trigonal SrMg2As2(0001) deposited on cubic GaAs(111)A, coincidence cell 3
functional: r2SCAN+rVV10
work of separation (WoS): 1.04 J/m^2
shortest interatomic distance across the interface: 2.63 Å
interfacial dipole: -0.762 eV

Fm-3m ScS(100) on P-1 HfZrO4(001) [baddeleyite (001)]
functional: r2SCAN+rVV10
remark: this method failed a lab check: work of separation
work of separation (WoS): 1.86 J/m^2

P63/mmc Hf(10-10) on P42/mnm MgTa2O6(101)
functional: r2SCAN+rVV10 with HSE06 band edges
remark: this method failed a lab check: a barrier's change between two metals on one substrate
electron injection barrier: 0.412 eV
hole injection barrier: 4.03 eV

cubic Ag(111) deposited on tetragonal Ba2ZnN2(110), coincidence cell 4
functional: r2SCAN+rVV10
remark: this method failed a lab check: work of separation
work of separation (WoS): 0.933 J/m^2

tetragonal CuInS2(110) with an orthorhombic La2TiO5(001) overlayer
functional: r2SCAN+rVV10 with HSE06 band edges
E_v(La2TiO5) - E_v(CuInS2): -2.46 eV
E_c(La2TiO5) - E_c(CuInS2): 1.45 eV

RuAl(110) contact to GaSe monolayer
functional: r2SCAN+rVV10 with HSE06 band edges
remark: this method failed a lab check: a barrier's change between two contacts, against spectra
electron injection barrier: 0.986 eV
hole injection barrier: 2.00 eV

tetragonal CaWO4(001) deposited on monoclinic BiVO4(010)
functional: r2SCAN+rVV10
work of separation (WoS): 1.35 J/m^2
shortest interatomic distance across the interface: 2.46 Å
interfacial dipole: -0.455 eV

orthorhombic Na2PtO2(010) deposited on cubic RuTe2(110), coincidence cell 2
functional: r2SCAN+rVV10
work of separation (WoS): 0.915 J/m^2
shortest interatomic distance across the interface: 2.31 Å
interfacial dipole: -1.28 eV